Calculated properties

CaCu3Zn2 (space group Cmmm), [100] axis strained uniaxially by +1.5% / DFT (r2SCAN) / a: 5.302 Å / unit-cell edge length b: 8.799 Å / unit-cell parameter c: 4.061 Å / mass density: 6.336 g/cm³ / nearest-neighbor distance averaged over all atoms: 2.585 Å / d_min(Ca–first shell): 2.976 Å